{"compound": "Al(111)/ZrCl2(0001) interface", "method": "r2SCAN+rVV10 with HSE06 band edges", "remark": "this method failed a lab check: a barrier's change between two metals on one substrate", "E_c − E_F at the interface [eV]": 0.956, "E_F − E_v at the interface [eV]": 0.413}
{"compound": "Fm-3m ZrC(100) on Fm-3m BaSe(100)", "method": "r2SCAN+rVV10 with HSE06 band edges", "remark": "this method failed a lab check: a barrier's change between two metals on one substrate", "E_c − E_F at the interface [eV]": 1.12, "E_F − E_v at the interface [eV]": 1.54}
{"compound": "PtGe2(101)/cubic C(110) interface, fit 2", "method": "r2SCAN+rVV10 with HSE06 band edges", "remark": "this method failed a lab check: a barrier's change between two metals on one substrate", "E_c − E_F at the interface [eV]": 4.08, "E_F − E_v at the interface [eV]": 1.23}
{"compound": "monolayer PtSe2 on Ru(10-11)", "method": "r2SCAN+rVV10 with HSE06 band edges", "remark": "the sheet didn't stay whole; this method failed a lab check: a barrier's change between two contacts, against spectra", "E_c − E_F at the interface [eV]": 1.20, "E_F − E_v at the interface [eV]": 0.539}
{"compound": "bcc W(100)/TeO3(12-32) interface", "method": "r2SCAN+rVV10 with HSE06 band edges", "remark": "this method failed a lab check: a barrier's change between two metals on one substrate", "E_c − E_F at the interface [eV]": -0.0277, "E_F − E_v at the interface [eV]": 3.17}
{"compound": "GaN with an amorphous Al0.5Zn0.5O0.76N0.33 overlayer", "method": "r2SCAN with hybrid band edges", "remark": "a learned potential made the glass; this method failed a lab check: barrier for electrons", "conduction band offset (Al0.5Zn0.5O0.76N0.33 relative to GaN) [eV]": 0.739}
{"compound": "W(110) on Al-ended LiAlO2(101) (γ-LiAlO2 structure)", "method": "r2SCAN+rVV10 with HSE06 band edges", "E_c − E_F at the interface [eV]": 2.94}
{"compound": "Fm-3m LaSb(100) on P42/mnm SnO2(100), fit 2", "method": "r2SCAN+rVV10 with HSE06 band edges", "remark": "this method failed a lab check: a barrier's change between two metals on one substrate", "E_c − E_F at the interface [eV]": -0.577, "E_F − E_v at the interface [eV]": 3.43}
{"compound": "CoSi2 deposited on Cd2SeTe(110)", "method": "r2SCAN with HSE06 band edges", "remark": "this method failed a lab check: a barrier's change between two contacts on one III–V crystal; this method failed a lab check: a barrier's change between two nitrides or other such compounds on Si or Ge", "E_c − E_F at the interface [eV]": -0.00218, "E_F − E_v at the interface [eV]": 1.10}
{"compound": "MnAs(10-10)/NaBr(100) interface", "method": "r2SCAN+rVV10 with HSE06 band edges", "remark": "this method failed a lab check: a barrier's change between two metals on one substrate", "E_c − E_F at the interface [eV]": 2.48, "E_F − E_v at the interface [eV]": 2.85}
{"compound": "P-62m Pt2Ge(10-11) on P63mc AlN(10-10)", "method": "r2SCAN+rVV10 with HSE06 band edges", "remark": "this method failed a lab check: a barrier's change between two metals on one substrate", "E_c − E_F at the interface [eV]": 2.92, "E_F − E_v at the interface [eV]": 2.73}